DFT results

compound  symmetry  functional  calculated band gap Eg [eV]
Sn₂Se₃  Pnma  HSE06  0.9